Calculated properties

r²SCAN gives interstitial Cu at the Ga core of the 30° Shockley partial in GaSb (F-43m, No. 216) (Burgers vector 1/6⟨112⟩, line along ⟨110⟩, glide plane (111), core structure: glide set, with its core atoms paired along the line, one defect per 17.3 Å of line) a nearest-neighbour distance of Cu in the bulk, charge state +1 of 2.59 Å and a Löwdin atomic charge on Cu in the bulk (q = +1) of 0.77 e.